monoclinic AsBiCa2In (space group P2_1/m) by r2SCAN+rVV10 (remark: metallic, and in good metals electrons carry most of the heat) -> ratio of bulk to shear moduli (K/G) 1.77, longitudinal elastic wave velocity (vl) 3.85 km/s, shear-wave speed cs 2.19 km/s, average sound velocity 2.43 km/s, T_Debye 238 K, minimum lattice thermal conductivity 0.50 W/m·K
tetragonal HfO3Sr (space group P4/mbm) by r2SCAN -> ratio of bulk to shear moduli (K/G) 1.55, longitudinal elastic wave velocity (vl) 6.34 km/s, shear-wave speed cs 3.73 km/s, average sound velocity 4.14 km/s, T_Debye 515 K, minimum lattice thermal conductivity 1.3 W/m·K [observed: HfO3Sr (orthorhombic perovskite, Pnma): longitudinal speed of sound = 6118 m/s, or 6.118 km/s (ceramic, 298 K, 91% dense, ultrasonic pulse-echo), transverse speed of sound = 3531 m/s, or 3.531 km/s (ceramic, 298 K, 91% dense, ultrasonic pulse-echo), Debye temperature = 490 K (ceramic, from elastic constants, 91% dense, ultrasonic pulse-echo)]
trigonal Al6Mg2Pd (space group P-3m1) by r2SCAN (remark: metallic, and in good metals electrons carry most of the heat) -> ratio of bulk to shear moduli (K/G) 3.87, longitudinal elastic wave velocity (vl) 5.81 km/s, shear-wave speed cs 2.55 km/s, average sound velocity 2.87 km/s, T_Debye 327 K, minimum lattice thermal conductivity 0.89 W/m·K
tetragonal CoFeGa2 (space group P4/mmm) by r2SCAN (remark: metallic, and in good metals electrons carry most of the heat) -> ratio of bulk to shear moduli (K/G) 3.45, longitudinal elastic wave velocity (vl) 5.05 km/s, shear-wave speed cs 2.31 km/s, average sound velocity 2.60 km/s, T_Debye 338 K, minimum lattice thermal conductivity 1.0 W/m·K